{"compound": "Ga5P3Sb2", "space_group": "Imm2, no. 44", "method": "PET-OMAD-S (machine-learned potential)", "formation energy per atom [eV per atom]": -0.25}
{"compound": "thortveitite-type cadmium pyrovanadate", "method": "r²SCAN", "bulk modulus B [GPa]": 95}
{"compound": "TiAu2Zn", "space_group": "P4/mmm", "method": "r²SCAN", "near-Fermi-level density of states (DOS, window half-width ≈ 0.2 eV) [states/eV per atom]": 0.780, "avg. Fermi velocity vF [10⁵ m/s]": 4.848, "direction-averaged Drude plasma frequency [eV]": 6.182, "in-plane Drude plasma frequency [eV]": 6.556, "orientationally averaged ρλ figure of merit [10⁻¹⁶ Ω m²]": 7.904, "basal-plane ρλ [10⁻¹⁶ Ω m²]": 6.645}
{"compound": "LiTaIrAl", "space_group": "F-43m, no. 216", "system": "under 12 GPa", "method": "HSE06", "calculated band gap [eV]": 1.00}
{"compound": "Ag2CuSi", "space_group": "P4/mmm, no. 123", "method": "MACE-MPA-0 (machine-learned potential)", "remark": "without LO-TO splitting", "highest optical phonon frequency at Γ [1/cm]": 183}
{"compound": "Sc3In3AlGaN8", "space_group": "P2/m, no. 10", "method": "r²SCAN+D3(BJ)", "formation energy per atom [eV per atom]": -0.98}
{"compound": "GaBr2I", "space_group": "P-1, no. 2", "system": "under 8 GPa", "method": "r²SCAN+rVV10", "atomic volume [Å³ per atom]": 25.9}
{"compound": "CaZnAgSi2", "space_group": "I-4m2, no. 119", "method": "PET-OMAD-S (machine-learned potential)", "atomic volume [Å³ per atom]": 18.0}
{"compound": "TaPt2", "space_group": "I4/mmm, no. 139", "method": "RPA@r²SCAN", "formation energy per atom [eV per atom]": -0.81}
{"compound": "CaAg2TiS4", "space_group": "I-4, no. 82", "method": "PBEsol", "formation energy per atom [eV per atom]": -0.98}
{"compound": "NaBHfO4", "space_group": "I-4", "method": "LDA+U", "reciprocal of the direction-averaged inverse hole effective mass [mₑ]": 3.061}
{"compound": "TaNbN", "space_group": "P4/nmm", "method": "LDA", "elastic stiffness c33 [GPa]": 445.3, "elastic stiffness c44 [GPa]": 93.21, "Voigt-Reuss-Hill Poisson ratio ν_VRH": 0.312, "polycrystalline P-wave velocity [km s⁻¹]": 5.948, "isotropic aggregate VS [km s⁻¹]": 3.111, "Debye temperature from elastic constants [K]": 446.0}